r²SCAN+rVV10 with HSE06 band edges predicts that Au(001) on HfGeO4(001) (scheelite structure) has an electron barrier of 2.06 eV.
r²SCAN with HSE06 band edges predicts that the InGaAs₂(110)–hafnium digermanide interface (remark: this method failed a lab check: a barrier's change between two contacts on one III–V crystal; this method failed a lab check: a barrier's change between two nitrides or other such compounds on Si or Ge) has an electron barrier of -0.19 eV and a hole barrier of 0.70 eV.
r²SCAN with HSE06 band edges gives the 3C-SiC(110)–Ti₃Au interface (remark: this method failed its lab check) an electron barrier of 0.03 eV and a hole barrier of 2.19 eV.
r²SCAN with HSE06 band edges predicts that the O-terminated diamond(110)–titanium silicon carbide interface (remark: this method failed its lab check) has an electron barrier of 4.01 eV and a hole barrier of 1.29 eV.
r²SCAN+rVV10 with HSE06 band edges predicts that a film of cesium(111) on sodium phosphide (0001) (remark: this method failed a lab check: a barrier's change between two metals on one substrate) has an electron barrier of -0.18 eV and a hole barrier of 1.34 eV.
r²SCAN+rVV10 with HSE06 band edges gives a film of Ti₂AlN(0001) on Al₅C₃N(0001) (remark: this method failed a lab check: a barrier's change between two metals on one substrate) an electron barrier of 0.30 eV and a hole barrier of 2.01 eV.
r²SCAN+rVV10 with HSE06 band edges predicts that a film of cobalt disilicide (111) on Ag₂GeS₃(010) (remark: this method failed a lab check: a barrier's change between two metals on one substrate) has an electron barrier of 0.23 eV and a hole barrier of 1.39 eV.
r²SCAN with hybrid band edges predicts that the interface between a-BeO and SiGe (remark: a learned potential made the glass; this method failed its lab check) has an electron barrier of 3.646 eV and a hole barrier of 3.808 eV.
r²SCAN+rVV10 with HSE06 band edges predicts that a film of scandium monoselenide (100) on ScAuSn(110) (remark: this method failed a lab check: a barrier's change between two metals on one substrate) has an electron barrier of 0.35 eV and a hole barrier of -0.20 eV.
r²SCAN with HSE06 band edges predicts that the β-Ga₂O₃(001)–Ta₃B₄ interface (remark: this method failed its lab check) has an electron barrier of -0.04 eV and a hole barrier of 4.23 eV.
r²SCAN+rVV10 with HSE06 band edges gives a film of diiridium phosphide (111) on strontium telluride (100) (remark: this method failed a lab check: a barrier's change between two metals on one substrate) an electron barrier of 0.95 eV and a hole barrier of 1.24 eV.
r²SCAN+rVV10 with HSE06 band edges predicts that a film of gold(111) on aluminum nitride (10-10) (remark: this method failed a lab check: a barrier's change between two metals on one substrate) has an electron barrier of 3.18 eV and a hole barrier of 2.46 eV.
r²SCAN+rVV10 with HSE06 band edges predicts that the gold(111)/arsenene monolayer contact (remark: this method failed a lab check: a barrier's change between two contacts, against spectra) has an electron barrier of 0.744 eV and a hole barrier of 1.36 eV.
r²SCAN with HSE06 band edges gives the AlGaN₂(0001)–trinickel boride interface (remark: this method failed its lab check) an electron barrier of 1.96 eV and a hole barrier of 2.22 eV.
r²SCAN+rVV10 with HSE06 band edges predicts that the nickel(001)–aluminum fluoride (01−12) interface has an electron barrier of 2.42 eV.
r²SCAN+rVV10 with HSE06 band edges predicts that I4/mmm VNi3(001) on I4/mmm Ba4Sb2O(001) (remark: this method failed a lab check: a barrier's change between two metals on one substrate) has an electron barrier of -0.08 eV and a hole barrier of 1.04 eV.
r²SCAN with HSE06 band edges gives the gallium arsenide (001)–calcium monosilicide interface (remark: this method failed a lab check: a barrier's change between two contacts on one III–V crystal; this method failed a lab check: a barrier's change between two nitrides or other such compounds on Si or Ge) an electron barrier of 0.30 eV and a hole barrier of 0.92 eV.
r²SCAN+rVV10 with HSE06 band edges gives a film of samarium(0001) on BaSiN₂(010) (remark: this method failed a lab check: a barrier's change between two metals on one substrate; 4f levels left out) an electron barrier of 1.69 eV and a hole barrier of 2.45 eV.
r²SCAN+rVV10 with HSE06 band edges predicts that the titanium nitride (110)/hafnium diselenide monolayer contact (remark: this method failed a lab check: a barrier's change between two contacts, against spectra) has an electron barrier of 0.147 eV and a hole barrier of 0.989 eV.
r²SCAN with HSE06 band edges predicts that the silicon(001)–zirconium disilicide interface, with segregated Ga (remark: this method failed its lab check) has an electron barrier of 0.56 eV and a hole barrier of 0.56 eV.
r²SCAN with HSE06 band edges gives the F-terminated diamond(001)–Ti₃Au interface (remark: this method failed its lab check) an electron barrier of 0.33 eV and a hole barrier of 4.96 eV.
r²SCAN with HSE06 band edges gives the silicon(001)–C₄₉-TiSi₂ interface, with segregated Bi (remark: this method failed its lab check) an electron barrier of 0.71 eV and a hole barrier of 0.41 eV.
r²SCAN with HSE06 band edges predicts that the gallium phosphide (110)–chromium interface (remark: this method failed a lab check: a barrier's change between two contacts on one III–V crystal; this method failed a lab check: a barrier's change between two nitrides or other such compounds on Si or Ge) has an electron barrier of 0.85 eV and a hole barrier of 1.38 eV. Experimentally, Cr on GaP has a Schottky barrier for electrons of 1.18 eV (300 K, n-type; average where reported values spread).
HSE gives Pt in place of Ti at the interface of C54-TiSi2(010) on Si(001) (1.35×10¹⁴ per cm²) (remark: another sort of site lies lower; an idealized interface; the same calculation in r2SCAN failed its lab check) an electron barrier of 0.44 eV and a hole barrier of 0.71 eV.
r²SCAN+rVV10 with HSE06 band edges predicts that the antimony(0001)–sodium fluoride (110) interface has an electron barrier of 4.54 eV.
r²SCAN+rVV10 with HSE06 band edges gives P63/mmc Be(10-10) on R-3c GaBO3(10-14) (remark: this method failed a lab check: a barrier's change between two metals on one substrate) an electron barrier of 1.25 eV and a hole barrier of 5.06 eV.
r²SCAN with HSE06 band edges gives the Ga₂AsP(001)–YPt₂ interface (remark: this method failed its lab check) an electron barrier of 0.94 eV and a hole barrier of 0.87 eV.
r²SCAN with HSE06 band edges predicts that the indium phosphide (001)–tantalum digermanide interface (remark: this method failed a lab check: a barrier's change between two contacts on one III–V crystal; this method failed a lab check: a barrier's change between two nitrides or other such compounds on Si or Ge) has an electron barrier of 0.39 eV and a hole barrier of 0.95 eV.
r²SCAN with HSE06 band edges predicts that the zinc oxide (10-10)–Ta₂AlC interface (remark: this method failed its lab check) has an electron barrier of -0.29 eV and a hole barrier of 2.79 eV.
r²SCAN+rVV10 with HSE06 band edges gives a film of molybdenum monoboride (001) on InGaP₂(112) [zincblende (110)] (remark: this method failed a lab check: a barrier's change between two metals on one substrate) an electron barrier of 0.69 eV and a hole barrier of 1.09 eV.
r²SCAN with HSE06 band edges gives PdCu on AlP(110) (remark: this method failed its lab check) an electron barrier of 0.87 eV and a hole barrier of 1.39 eV.
r²SCAN with HSE06 band edges gives the silicon(001)–Zr₃Si₂ interface, with segregated As (remark: this method failed its lab check) an electron barrier of 0.21 eV and a hole barrier of 0.91 eV.